DFT results

| Formula | Symmetry | System | Theory | Remark | Result | measured |
|---|---|---|---|---|---|---|
| Zr<sub>6</sub>Ni<sub>7</sub>Sn<sub>6</sub>(10-13) surface | P3m1 | treated as non-magnetic | r2SCAN | - | surface formation energy 1.87 J/m^2 | - |
| K<sub>2</sub>AuBi | Cmcm | elements: metals | r2SCAN | - | lowest antisite pair formation energy 0.96 eV | - |
| Ba<sub>4</sub>ZnO | P4/nmm | - | r2SCAN | the magnetic order is undecided | total magnetic moment per atom 0.03 μ_B/atom | - |
| rutile zinc difluoride | - | - | r2SCAN+rVV10 | - | density 5.02 g/cm³; decomposition energy ΔE<sub>d</sub> (compound minus competing phases) -2557 meV/atom; cohesive energy E<sub>c</sub> 3.77 eV atom⁻¹ | density = 4.95 g/cm³ (tetragonal), cohesive energy = 3.63 eV per atom (heats of formation) |
| Sc<sub>2</sub>HfPd<sub>2</sub>Sn | I4<sub>1</sub>/amd | - | r2SCAN | - | total magnetic moment per atom 0.00 μ_B/atom | - |
| Nd3AsTe3 | R3c | - | r2SCAN+rVV10 | - | compression modulus 60 GPa | - |
| NaCd2Ta2N5 | Cmc21 | - | r2SCAN | - | compression modulus 108 GPa | - |
| Ag<sub>6</sub>BiO<sub>8</sub> | Fm-3m | - | r2SCAN+rVV10 | - | compression modulus 116 GPa | - |
| magnesium difluoride | Fd-3m | - | r2SCAN+rVV10 | - | density 1.31 g/cm³; decomposition energy ΔE<sub>d</sub> (compound minus competing phases) 285 meV/atom; cohesive energy E<sub>c</sub> 4.78 eV atom⁻¹ | MgF2 (P42/mnm): density = 3.2 g/cm³, cohesive energy = 336.82 kcal/mol (single crystal, atomization enthalpy at 298.15 K) |
| LiCa<sub>2</sub>ZnAsTe<sub>2</sub> | R3m | - | HSE06 | - | formation enthalpy -1.28 eV atom⁻¹ | - |
| BiPdSe | P2<sub>1</sub>3 | - | r2SCAN | - | density 9.55 g/cm³; decomposition energy ΔE<sub>d</sub> (compound minus competing phases) -25 meV/atom; cohesive energy E<sub>c</sub> 3.37 eV atom⁻¹; density of states at the Fermi level 0.40 per eV per atom | density = 9.86 g/cm³ (padmaite, calculated from X-ray cell) |
| Ag2MoO4 | Pnma | (010) surface, slab: large | the study of adsorption in HSE06 (starting from r2SCAN+rVV10's structures) | - | adsorption energy E<sub>ads</sub> of CO calculated with the HSE06 hybrid functional -0.80 eV | - |
| Zn11Fe6Ti6O32 | R-3m | ion: Li, by: interstitial, directions: 1 | a learned potential (on structures that it relaxed and DFT didn't) | - | ML-potential diffusion barrier for interstitial lithium along the most favourable path 2.54 eV | - |
| NaNbSeS | P6<sub>3</sub>mc | start: r²SCAN | GW (G0W0 from r2SCAN) | - | theoretical energy band gap 1.13 eV | - |
| BiRuS | Pc | - | HSE06 | - | theoretical smallest direct gap 1.29 eV; theoretical SOC-corrected band gap 0.89 eV | - |
| Cu6Ge4Si6P12S | I-43m | - | r2SCAN+rVV10 | - | formation enthalpy -0.20 eV atom⁻¹ | - |